Calculated properties

Compound  Symmetry  Functional  avg. NN distance at the Si site (2 neighbors) [Å]
Si2H12B2N2  P21/c  r2SCAN+rVV10  1.488